Calculated properties

wolframite-type gallium niobate, (010) slab, thickness t = 11.1 Å by DFT (PBEsol) → theoretical minimum direct band gap 2.682 eV
MgGa2GeO6 in C2/c, (110) surface, 12.9 Å film by HSEsol → theoretical minimum direct band gap 4.048 eV